Calculated properties

[r²SCAN ΔSCF on r²SCAN+rVV10 geometries] clean β-Ga2O3(010) slab, surface Ga atom (bonded to 3 O, and to Cl of the adsorbate; 0.1 Å below the adsorbate-free surface's top heavy atom; Ga-O 1.80 to 1.88 Å, Ga-adsorbate Cl 2.27 Å) beside reacted SiHCl3 (split into Cl2HSi (on Ga and O) and Cl (on Ga)), areal coverage of 0.73 per square nanometer (remark: its lab check passed, but had no case like this; the surface is metastable, as it has a lower form; its calibration, in a metal, may not carry over; other products may be lower): Ga 2p3/2 core ionization energy (relative to the vacuum level of the surface with no adsorbate, calibrated using one experimental peak) = 1124.09 eV
[HSE06 ΔSCF on r²SCAN+rVV10 geometries] clean (101) face of TiO2 in the anatase structure, C atom (bonded to H, 2 C and Co; one of 5 alike) of intact adsorbed CoCp(CO)2, areal coverage of 0.86 per square nanometer (remark: its lab check passed, but had no case like this): C 1s core ionization energy (relative to the vacuum level of the surface with no adsorbate, calibrated using one experimental peak) = 290.47 eV
[DD-PBE0 on HSE06 geometries] 4H-CSi, Au_i, 4H polytype, charge 0, spin 1/2, about C1 symmetry, nucleus: Au with 3 C at 1.98 to 2.41 Å and 4 Si at 2.15 to 2.58 Å, part of the defect, 2.15 Å from the atom with the most spin (remark: this charge is never the stable one): net unpaired spin inside the atomic Voronoi polyhedron = 0.006 electrons
[HSE06 at r²SCAN's lattice] cubic Y2O3 (space group Ia-3), Al on Y's site next to a vacancy of O, charge -2, C1 symmetry: mean Al–O distance (defect Al to 2 O neighbours) = 1.835 Å
[ωB97M-V/SMD//B3LYP-D4] intermediate minimum along the reaction coordinate for Al–N scission by H3PO4 in the water-solvated AlN model cluster AlF2(H2O)-NHAl(OH)2(H2O), 3 further explicit waters, etchant at 1 mol/L, a path on which the metal first binds the new group; at this point: with the bond whole and a new group other than water on the metal: Wiberg bond order between the central Al and the leaving N = 0.40, IAO charge on the central Al atom = 1.48 e, q_IAO(leaving N) = -1.04 e
[ωB97M-V on a saddle from the learned potential OrbMol-v2] bimolecular gas-phase abstraction step CH3 + MoI4 → CH3I + MoI3 (remark: not checked against measurements; DFT didn't confirm this saddle): transition-state electronic energy relative to the separated reactants (quartet path) = 5.3 kJ/mol
[RPBE//rev-vdW-DF2] CH3 adsorbed on Ni-terminated δ-Ni2Si(100) (axes b < a < c) precovered with 22.9 Ni per nm², 1.05 nm² cell (remark: the same calculation in rev-vdW-DF2 missed its lab check on clean surfaces): adsorption energy E_ads (negative = bound) = -1.86 eV, change in adsorption energy relative to the clean surface (positive = weaker binding) = -0.22 eV
[transition-state theory on rev-vdW-DF2//r²SCAN+rVV10] (100) surface of Si0.5Ge0.5 in the 2×1 reconstruction with one Cl at each end of every dimer, etch step (*Si)GeCl3 → *SiCl + GeCl2(g) (GeCl2 leaving; once the site has reacted with 2 HCl), site: Ge, initial bonds (Å): Cl 2.15, Cl 2.15, Cl 2.15, Si 2.43, bonds broken: 2.15 and 2.43 Å, cell area: 1.22 nm² (remark: r2SCAN+rVV10 missed its lab check on barriers; includes the strain of a crowded layer; one random arrangement of the alloy): base-10 logarithm of the rate constant k (s⁻¹) for crossing the activation barrier at 25 °C = 2.2, base-10 logarithm of the rate constant k (s⁻¹) for crossing the activation barrier at 250 °C = 6.8, base-10 logarithm of the rate constant k (s⁻¹) for crossing the activation barrier at 600 °C = 9.2
[ωB97X-D3(BJ)] gaseous La(OH)(OiPr)2⁺, doublet, cation of: hydroxodiisopropoxolanthanum: shortest central atom–ligand distance d(La–O) = 2.107 Å, longest center-to-ligand La–O distance = 2.536 Å, narrowest O–La–O angle = 100 °, largest angle subtended at La by two O atoms = 113 °
[HISS] germanium dangling bond with two Si back-bonds and one Ge back-bond near the SiO2/Si0.5Ge0.5(001) interface, Si0.5Ge0.5 relaxed, 0.5 Å into the Si0.5Ge0.5 from interface 2, total charge 0, reaction: Ge-H + HCl → Ge-Cl + H2 (remark: one path at one site in one model; not checked against measurements): activation energy of the reverse reaction = 1.22 eV
[r²SCAN+rVV10] monoclinic BiSbTe3 (space group P2/m, #10), F_Te, site 1e of an ordered alloy, neighbours 2×Sb and 4×Bi, ⟨d⟩ = 3.23 Å: Q_Bader(F), q = +1 = -0.80 e, Q_Bader(F), q = -1 = -0.82 e
[r²SCAN+rVV10] clean W(110) surface, surface W atom (bonded to 10 W, and to Cl and W of the adsorbate; 0.1 Å above the adsorbate-free surface's top heavy atom) beside reacted WOCl4 (split into ClOW (on W) and 3 × Cl (on W)), areal coverage of 0.88 per square nanometer (remark: other products may be lower): shortest W–W bond length = 2.69 Å, length of the longest tungsten–tungsten bond = 3.23 Å, tungsten–chlorine bond distance to the adsorbate = 2.67 Å, W–W_ads bond length = 2.97 Å
[rev-vdW-DF2] fluorine loss from adsorbed SiF4 (SiF4* → SiF3* + F*) on the Si/Ti-terminated C54-TiSi2(131) slab with bulk axes a < b < c (remark: not checked against measurements): reaction energy at infinite separation of the adsorbed species = -1.47 eV
[PBEsol ΔSCF on r²SCAN geometries] α-Al2O3, Si_Al-Y_Al pair, charge -1, atom: Si with 3 O at 1.76 Å, part of the defect (remark: such values missed their lab check; the frozen core may make Si's shifts 10 to 20% too large): Si 2p BE shift referenced to the silicon-on-aluminum defect with charge +1 = -3.56 eV
[r²SCAN-D4/SMD//B3LYP-D4 with no outer waters] aqueous conversion of [Ce(C9H6NO)(H2O)6]²⁺ (square antiprismatic, doublet, ligand bound by 1 phenolic O and 1 ring N) to [Ce(C9H6NO)(H2O)7]²⁺ (dodecahedral, doublet, ligand bound by 1 phenolic O), balanced by liquid water; ligand, in any protonation state: 8-hydroxyquinolinate (remark: not checked against measurements; Ce's f orbital was held fixed, which can move it by several kJ/mol): ΔG° at 25 °C = 14.2 kJ/mol
[HSE06] m-HfO2, Te_O, charge -1, spin 1/2, on the O site with 3 Hf at a mean 2.08 Å, about C1 symmetry, nucleus: Te with 4 Hf at 2.58 to 2.91 Å and 4 O at 2.68 to 2.95 Å, part of the defect, 2.58 Å from the atom with the most spin (remark: the isotropic part lacks core polarization; in a test radical the isotropic part was over 25% off the all-electron value): A_iso(¹²⁵Te) = 85.2 MHz, anisotropic ¹²⁵Te hyperfine constant b (A∥ = a + 2b) = 4.91 MHz